Simulation summary

BaAgCu2 (R-3m) | HISS | near-Fermi-level density of states (DOS, window half-width ≈ 0.2 eV): 0.322 states/eV per atom | average vF: 6.875 10⁵ m/s
InAs (indium arsenide) (P-6m2) | AM05 | near-Fermi-level density of states (DOS, window half-width ≈ 0.2 eV): 0.529 states/eV per atom
Ca2N2S (C2/c), at 8 GPa | LDA | near-Fermi-level density of states (DOS, window half-width ≈ 0.2 eV): 0.475 states/eV per atom
WTi2Si2C5 (R3m), at 10 GPa | r²SCAN | near-Fermi-level density of states (DOS, window half-width ≈ 0.2 eV): 0.317 states/eV per atom